| Crystal | Symmetry | Case | Method | Remark | Result |
|---|---|---|---|---|---|
| an extra Cu atom in amorphous GeO2 | - | charge +1, mean over cells' lowest sites | DFT (r2SCAN) | this method missed its lab check; a learned potential made the glass | shortest interatomic distance from Cu 1.88 Å |
| one Cu interstitial in hydrogenated amorphous silicon carbide, a-SiC:H, at 42% H | - | q = 0, average of the lowest-energy sites of the cells | DFT (r2SCAN) | this method missed its lab check; the glass is a bond-switching model | shortest interatomic distance from Cu 1.74 Å |
| amorphous SiO2 (densified) containing one interstitial Cu atom | - | q = -1, average of the lowest-energy sites of the cells | DFT (r2SCAN) | this method missed its lab check; the glass is a bond-switching model | shortest interatomic distance from Cu 1.86 Å |
| W (tungsten) | No. 229 | substitutional Cu on the W site at the 1/2⟨111⟩ 71° mixed dislocation, 1/2⟨111⟩(110) slip system, dislocation line along ⟨111⟩, one defect every 8.2 Å along the dislocation | DFT (PBEsol) | - | nearest-neighbor distance of Cu in the bulk 2.73 Å; net charge on the copper atom from Löwdin population analysis, in the bulk 0.65 e |
| Si (silicon) | No. 227 | Cu_i at the core of the undissociated 60° dislocation, Burgers vector 1/2⟨110⟩, line along ⟨110⟩, glide plane (111), core structure: glide set, with a 5/7 ring and its core atoms paired along the line, one defect per 15.4 Å of line | DFT (r2SCAN) | - | d_min(Cu–X) in bulk, X = any neighboring atom, charge state +1 2.42 Å; q_Löwdin(Cu), bulk, defect charge +1 0.88 e |
| Ge (germanium) | No. 227 | interstitial Cu at the perfect screw dislocation, Burgers vector 1/2⟨110⟩, line along ⟨110⟩, core structure: glide set, reconstructed with a double period, one defect per 16.1 Å of line | DFT (r2SCAN) | - | nearest-neighbor distance of Cu at the dislocation core, charge state +1 2.4 Å; Loewdin partial charge of the copper atom at the dislocation core, for overall defect charge +1 0.74 e; lowest-energy site to core center distance (q = +1) 0.8 Å; excess Voronoi cell volume in the defect-free core at its preferred segregation site (charge state +1) 5.4 % |
| excess Cu atom dissolved in porous OSG (SiCOH) at two methyl groups per three Si | - | q = +2, average of the lowest-energy sites of the cells | DFT (r2SCAN) | this method missed its lab check; the glass is a bond-switching model | shortest interatomic distance from Cu 1.93 Å |
| Mo (molybdenum) | No. 229 | copper replacing molybdenum at the pure screw (1/2)⟨111⟩ dislocation, dislocation with b = 1/2⟨111⟩ lying along ⟨111⟩, defect–image distance 8.1 Å along the line | DFT (PBEsol) | - | nearest-neighbor distance of Cu in the bulk 2.72 Å; net charge on the copper atom from Löwdin population analysis, in the bulk 0.59 e |
| an extra Cu atom in amorphous SiOCN with 11% H | - | charge 0, mean over cells' lowest sites | DFT (r2SCAN) | this method missed its lab check; the glass is a bond-switching model | shortest interatomic distance from Cu 1.96 Å |
| additional copper atom in the amorphous AlN matrix | - | q = -1, average of the lowest-energy sites of the cells | DFT (r2SCAN) | this method missed its lab check; a learned potential made the glass | shortest interatomic distance from Cu 1.99 Å |
| Ta (tantalum) | No. 229 | copper replacing tantalum at the pure screw (1/2)⟨111⟩ dislocation, dislocation with b = 1/2⟨111⟩ lying along ⟨111⟩, defect–image distance 8.5 Å along the line | DFT (PBEsol) | - | shortest bond length of Cu at the dislocation core 2.68 Å; Löwdin charge on Cu at the dislocation core 0.67 e; distance from the dislocation core center to the most stable site 3.1 Å; Voronoi excess volume of its most favourable core site before segregation 0.6 % |
| GaAs (gallium arsenide) | No. 216 | interstitial Cu at the As-core 90° Lomer dislocation, Burgers vector 1/2⟨110⟩, line along ⟨110⟩, glide plane (001), core structure: 5/7 ring, one defect per 16.0 Å of line | DFT (r2SCAN) | the crystal between the cell's cores is strongly sheared | d_min(Cu–X) in bulk, X = any neighboring atom, charge state +1 2.49 Å; q_Löwdin(Cu), bulk, defect charge +1 0.84 e |
| additional copper atom in the amorphous GeSe matrix | - | q = -1, average of the lowest-energy sites of the cells | DFT (r2SCAN) | this method missed its lab check; a learned potential made the glass | shortest interatomic distance from Cu 2.36 Å |
| additional copper atom in the amorphous Sc2O3 matrix | - | q = +2, average of the lowest-energy sites of the cells | DFT (r2SCAN) | this method missed its lab check; a learned potential made the glass | shortest interatomic distance from Cu 1.85 Å |
| additional copper atom in the amorphous Ge2As3Se5 matrix | - | q = +2, average of the lowest-energy sites of the cells | DFT (r2SCAN) | this method missed its lab check; a learned potential made the glass; the guest binds to a flaw of the glass in some cells; charge or spin leaves the guest in some cells | shortest interatomic distance from Cu 2.38 Å |
| Ru (ruthenium) | No. 194 | substitutional Cu on the Ru site at a prismatic ⟨a⟩ edge dislocation, 1/3⟨11-20⟩(1-100) slip system, line direction ξ = [0001], 1 defect per 8.5 Å of line length | DFT (PBEsol) | - | nearest-neighbor distance of Cu in the bulk 2.63 Å; net charge on the copper atom from Löwdin population analysis, in the bulk 0.60 e |